Calculated properties

C<sub>10</sub>H<sub>7</sub>F<sub>3</sub>N<sub>2</sub>O<sub>2</sub>S (space group P-1)
functional: r²SCAN+rVV10
calculated band gap: 2.90 eV

Pd<sub>5</sub>Sn<sub>3</sub>Sr<sub>2</sub> (space group Ibam)
functional: r2SCAN
average atomic basin volume of strontium from Bader analysis: 19.2 Å³
average atomic basin volume of palladium from Bader analysis: 23.5 Å³
average atomic basin volume of tin from Bader analysis: 22.6 Å³

NiSe<sub>4</sub>Te (space group C2/m)
functional: r²SCAN+rVV10
average atomic basin volume of nickel from Bader analysis: 10.8 Å³
average atomic basin volume of tellurium from Bader analysis: 22.0 Å³
average atomic basin volume of selenium from Bader analysis: 25.9 Å³

Al<sub>4</sub>CdSSb<sub>4</sub> (space group R3m)
functional: r²SCAN+rVV10
mean atoms-in-molecules (AIM) charge on Cd: 0.75 e
mean atoms-in-molecules (AIM) charge on Al: 1.86 e
mean atoms-in-molecules (AIM) charge on Sb: -1.75 e
mean atoms-in-molecules (AIM) charge on S: -1.21 e

AuBa<sub>2</sub>In<sub>3</sub>Pt<sub>4</sub> (space group P-4m2)
functional: r2SCAN
maximum ρλ over the transport axes: 35.7 ×10⁻¹⁶ Ω m²

Co<sub>3</sub>O<sub>8</sub>Sn (space group P6<sub>3</sub>mc)
functional: r²SCAN+U
Co atomic magnetic moment μ(Co): 0.94 Bohr magnetons

RhTaZr<sub>2</sub> (space group P4/mmm)
functional: r2SCAN
compression modulus: 157 GPa

TiTaFeIr (space group F-43m)
functional: r2SCAN
reflectance (λ = 450 nm): 52 %
reflectance (λ = 550 nm): 51 %
reflectance (λ = 633 nm): 56 %
reflectance (λ = 650 nm): 57 %

Sc4TaRh5 (space group P4/mmm)
functional: r2SCAN
Sc 3d partial density of states at the Fermi level per eV per Sc atom: 0.28
Ta 5d partial density of states at the Fermi level per eV per Ta atom: 1.21
Rh 4d partial density of states at the Fermi level per eV per Rh atom: 0.44

Ba3Si4 (space group Immm)
functional: r2SCAN
absorption cross section per unit volume of a small sphere in water from 400 to 700 nm: 12 μm²/μm³
absorption cross section per unit volume of a small sphere in water from 700 to 1350 nm: 10 μm²/μm³

ordered LaNiGa<sub>0.5</sub>Al<sub>0.5</sub> (space group Pm)
functional: r2SCAN
La 5d PDOS per atom integrated over occupied states: 2.4
E<sub>F</sub>-referenced center of mass of the occupied La 5d partial DOS: -2.25 eV
La 4f PDOS per atom integrated over occupied states: 0.2
E<sub>F</sub>-referenced center of mass of the occupied La 4f partial DOS: -1.41 eV
Ni 3d PDOS per atom integrated over occupied states: 8.9
E<sub>F</sub>-referenced center of mass of the occupied Ni 3d partial DOS: -1.85 eV

Cs4TeClF (space group P21/m)
functional: r²SCAN+rVV10
mean atoms-in-molecules (AIM) charge on Cs: 0.80 e
mean atoms-in-molecules (AIM) charge on Te: -1.46 e
mean atoms-in-molecules (AIM) charge on Cl: -0.86 e
mean atoms-in-molecules (AIM) charge on F: -0.88 e

AlBa<sub>2</sub>Co<sub>2</sub>F<sub>11</sub> (space group P3<sub>2</sub>)
functional: r²SCAN+U
minimum Al–F interatomic distance: 1.74 Å
minimum Co–F interatomic distance: 1.96 Å
minimum Ba–F interatomic distance: 2.60 Å

Ge<sub>3</sub>NaSbTe<sub>5</sub> (space group R3m)
functional: r²SCAN+rVV10
abs(C<sub>Q</sub>) for Sb: 42.9 MHz
highest-frequency Sb NQR line: 12.9 MHz

PaRb<sub>3</sub>Te<sub>8</sub>U<sub>3</sub> (space group R-3m)
functional: HSE06
calculated direct band gap: 1.07 eV

Ag3Ga2Al (space group Pmmn)
functional: r2SCAN
color coordinate L*: 89
CIELAB a*: 1
b* value: -1
CIELAB chroma C*: 2

Rh<sub>3</sub>V<sub>2</sub>Zn (space group P4/mmm)
functional: r2SCAN
d ln M/d ln V: 3.83
bulk modulus −V(∂P/∂V): 215 GPa

barium diselenide (space group I4<sub>1</sub>/amd)
functional: r²SCAN+rVV10
density-of-states mass of conduction electrons: 0.43 m₀
300 K effective density of conduction-band states N<sub>C</sub>: 7.1e+18 cm⁻³
energy distance from the lowest conduction band to the next: 0.41 eV
m<sub>h</sub>*: 0.82 m₀
density of states effective mass of holes: 2.6 m₀
N<sub>v</sub> at room temperature: 1.1e+20 cm⁻³

lithium iron(III) pyrophosphate (space group C2)
functional: r²SCAN+U
energy offset ΔE to the next same-spin valence band: 0.21 eV

La<sub>3</sub>O<sub>6</sub>Sc (space group R-3)
functional: r2SCAN
Pugh's ductility index (B/G): 2.87
longitudinal speed of sound: 5.82 km/s
sound velocity v<sub>T</sub> (shear mode): 2.84 km/s
Debye-averaged speed of sound: 3.19 km/s
Debye temperature: 373 K
minimum lattice thermal conductivity: 0.99 W m⁻¹ K⁻¹

AsHHgSi (space group P3m1)
functional: r²SCAN+rVV10
minimum Si–H interatomic distance: 1.49 Å
minimum Si–As interatomic distance: 2.35 Å
minimum Hg–H interatomic distance: 3.05 Å

C18H10S2 (space group P21/c)
functional: r²SCAN+rVV10
effective electron mass at 4° to the a direction: 1.9 m₀
m<sub>e</sub>*[010]: 3.6 m₀
electron effective mass along a direction 4° from the reciprocal axis c*: 16 m₀

CdO<sub>6</sub>Pb<sub>2</sub>Pu (space group C2/m)
functional: r2SCAN
calculated direct band gap: 1.21 eV
calculated band gap with SOC: 1.08 eV

ordered Cs<sub>0.4</sub>Na<sub>0.6</sub>I (space group C2/m)
functional: r²SCAN+rVV10
mean atoms-in-molecules (AIM) charge on Cs: 0.81 e
mean atoms-in-molecules (AIM) charge on Na: 0.87 e
mean atoms-in-molecules (AIM) charge on I: -0.85 e